SbPSe₄ (space group P1̄); rev-vdW-DF2; directionally averaged hole effective mass (harmonic mean): 0.673 mₑ
Rb2LiCrI6 (space group P-3m1); MS0; directionally averaged hole effective mass (harmonic mean): 0.894 mₑ; largest on-site spin moment: 3.007 μ_B
15R-carborundum, uniaxially strained by +1.6% along [11̄00], zero transverse strain; DFT (LDA); directionally averaged hole effective mass (harmonic mean): 0.594 mₑ; vs measured: unstrained SiC (6H, P63mc): hole mass = 1 m_e
CaAlF₅ (calcium pentafluoroaluminate) (space group Immm); DFT-r2SCAN (remark: doubtful); directionally averaged hole effective mass (harmonic mean): 7.302 mₑ
C10H14N4NiO10 (space group P-1), at 6 GPa; rVV10 (remark: doubtful); directionally averaged hole effective mass (harmonic mean): 8.203 mₑ
Pb₆STe₅ (space group C2/m), biaxially strained by +2% in the (010) plane; DFT-PBEsol; directionally averaged hole effective mass (harmonic mean): 0.137 mₑ; elastic strain energy: 6.512 meV atom⁻¹; direction-averaged in-plane stress σip (positive for tension): 1.647 GPa
SrBi2SnO6 (space group R3); EV93 (remark: doubtful); directionally averaged hole effective mass (harmonic mean): 7.400 mₑ
InGa₂Al₂P₅ (space group C222₁); DFT-r2SCAN; directionally averaged hole effective mass (harmonic mean): 0.329 mₑ; ΔE relative to the I4̄m2 configuration: -4.664 meV atom⁻¹